First-principles data

Crystal  System  Theory  Remark  Result
CHCHCCHC on the (001) face of Al/Cu-terminated η2-CuAl in the b < c < a setting  -  rev-vdW-DF2  this method missed its lab check  formation energy relative to CH4(g) and H2(g) 6.94 eV
4H-silicon carbide  S-Ti pair (S_C–Ti_Si), 4H polytype, charge +1, spin 1/2, on the quasi-cubic site of C and the quasi-cubic site of Si, about Cs symmetry, nucleus: S with 3 Si at 2.17 to 2.19 Å and 1 Ti at 2.39 Å, part of the defect, 2.39 Å from the atom with the most spin  HSE  not fully relaxed; the isotropic part lacks core polarization  ³³S hfcc a_iso -10.1 MHz; ³³S axial hyperfine coupling constant b (where A∥ = a + 2b) 0.26 MHz